Simulation summary

Sc4AuSe3 (P2/c), (110) surface, 9.8 Å film by HSE06 (remark: doubtful: it includes the strain energy of another functional's geometry) -> surface energy 1.04 J/m²
(110) TiVO4 surface (C2221), d_slab = 9.2 Å by HSE06 (remark: doubtful: it includes the strain energy of another functional's geometry) -> surface energy 0.79 J/m²
(100) HfMoN2 surface (Pnma), d_slab = 10.9 Å by HSE06 (remark: doubtful: it includes the strain energy of another functional's geometry) -> surface energy 3.34 J/m²
(010) Hf2RuSi2 surface (C2/m), d_slab = 6.0 Å by HSE06 (remark: doubtful: it includes the strain energy of another functional's geometry) -> surface energy 2.69 J/m²
(100) Ag8Al surface (I4/mmm), d_slab = 17.1 Å by HISS (remark: doubtful: it includes the strain energy of another functional's geometry) -> surface energy 0.96 J/m²
(11-20) ScInSe2 surface (R3m), d_slab = 9.6 Å by SevenNet-0 (machine-learned potential) -> surface energy 0.42 J/m²
(010) AgCuAl surface (P21/m), d_slab = 4.4 Å by PBEsol -> surface energy 1.13 J/m²
(10-10) Sc3NiAu2 surface (P-3m1), d_slab = 12.1 Å by HSE06 (remark: doubtful: it includes the strain energy of another functional's geometry) -> surface energy 1.37 J/m²
Cs2LiSb (Cmcm), (010) surface, 13.1 Å film by HSE06 -> surface energy 0.42 J/m²
AuAsTe (P-1), (100) surface, 11.8 Å film by rev-vdW-DF2 (remark: doubtful: it includes the strain energy of another functional's geometry) -> surface energy 0.52 J/m²
(001) BiInO3 surface (Pnma), d_slab = 5.6 Å by r2SCAN+rVV10 -> surface energy 0.76 J/m²
(100) Nb6MoCr surface (I4/mmm), d_slab = 6.8 Å by PBEsol -> surface energy 2.58 J/m²